Calculated properties

Task: estimate the the study of doping limits (r2SCAN, against HSE06's band edges) result for orthorhombic Zn$_{3}$Sr$_{2}$O$_{5}$ in Immm, #71.
Answer: n-type doping limit (E$_{CBM}$ − E$_{F}$) -0.36 eV and p-type pinning level E$_{pin}$ − E$_{VBM}$ 0.38 eV